Computed values

(110) ZnF2 surface, ligand transfer F* + GaCl3 → Cl* + GaFCl2, which hands Cl to a top Zn atom (originally bonded to 5 F), cell area 1.65 nm² by r2SCAN+rVV10 -> bond length of the newly formed Cl–Zn bond in the product state 2.53 Å